With DFT (r2SCAN), we obtain for Ca₂Lu₃Zn₂N₅ (calcium lutetium zinc nitride) (space group I4/mmm, no. 139) (anion: N) a hydrolysis energy (forming NH₃) of -2.87 eV per H₂O.